Computed values

PW6B95-D3(BJ)//ωB97X-D3(BJ) gives the gas-phase reaction HF + Si(NH2)3 → H + SiF(NH2)3 (second reactant: a molecular model of a K centre, which is a threefold Si with an unpaired electron; surface modeled: silicon nitride) (remark: not checked against measurements) a 298 K activation enthalpy for the doublet channel measured from the separated-reactant asymptote of 30.3 kJ/mol.
CCSD(T)//PBE0-D3(BJ) predicts that the gas-phase reaction InEt3 + H2S → InEt2(SH) + C2H6 (remark: not checked against measurements; the barrier from the reactants' complex may be much higher) has a ΔH^‡ at 298 K for one step, referenced to isolated reactants of 30.0 kJ/mol.
PBE0-D3(BJ) predicts that the gas-phase reaction ScMe3 + H2O → ScMe2(OH) + CH4 (remark: not checked against measurements; the reactants first form a complex; the barrier from the reactants' complex may be much higher) has a ΔH^‡ at 298 K for one step, referenced to isolated reactants of -98.0 kJ/mol and an activation entropy at 298 K and 1 bar for a single step, relative to separated reactants of -156 J/(mol K).
r2SCAN-D4//ωB97X-D3(BJ) gives the gas-phase ligand substitution of Rh(CH2CHCH2)(CO)2 with SiH3N(CH3)2, giving Rh(N(CH3)2)(CO)2 and releasing SiH3CH2CHCH2 (remark: not checked against measurements; the saddle lies below the separated products) a 298 K activation enthalpy for the singlet channel measured from the separated-reactant asymptote of 106.0 kJ/mol.
ωB97M(2)//PBE0-D3(BJ) gives the gas-phase reaction Al(tBu)3 + HF → Al(tBu)2F + isobutane (remark: not checked against measurements; the reactants first form a complex; the barrier from the reactants' complex may be much higher) a ΔH^‡ at 298 K for one step, referenced to isolated reactants of -25.1 kJ/mol.
PBE0-D3(BJ) gives the gas-phase reaction CH3C(CH3)C(CH3)CH3 → dmbd + H2 (dmbd: 2,3-dimethylbutadiene) (remark: the same calculation in ωB97M-V missed its lab check on main-group barriers) a transition-state enthalpy relative to reactants at 298 K, one step of 247.6 kJ/mol and a ΔS‡ at 298 K and 1 bar for one step of -17 J/(mol K).
r2SCAN-D4//ωB97X-D3(BJ) predicts that the gas-phase ligand exchange TiCl4 + SiH3N(CH3)2 → Ti(N(CH3)2)Cl3 + SiH3Cl (remark: not checked against measurements) has a 298 K activation enthalpy for the singlet channel measured from the separated-reactant asymptote of 34.5 kJ/mol.
PW6B95-D3(BJ)//ωB97X-D3(BJ) predicts that the gas-phase reaction Cu(dmap)2 + H → Cu(CH3N(CH3)CHCH(CH3)O)(dmap) + H2 (dmap: 1-dimethylamino-2-propoxide) (remark: the same calculation in ωB97M-V missed its lab check on activation energies) has a 298 K activation enthalpy for the singlet channel measured from the separated-reactant asymptote of 5.2 kJ/mol.